According to optB88-vdW, substitutional Bi on the Ge site (Bi_Ge) (site 1 of 3) in GaZn3Ca2Ge4 (No. 21) (1 in 12) has a D(E) averaged from about 0.4 eV below to about 0.4 eV above EF of 0.267 states/eV per atom.